{"compound": "acac* + CH₃CH₂OH* → Hacac* + CH₃CH₂O* on Rh(111)", "system": "Hacac: acetylacetone (enol), acac: acetylacetonate", "method": "optB88-vdW//rev-vdW-DF2", "remark": "not checked against measurements", "energy of reaction with all species adsorbed separately [eV]": -0.09}
{"compound": "reaction SiN(CH3)2* → N(CH3)2* + Si* on Si-terminated C49-TiSi2(021) (axes a < c < b)", "method": "r2SCAN+rVV10//rev-vdW-DF2", "remark": "not checked against measurements", "energy of reaction with all species adsorbed separately [eV]": -0.13}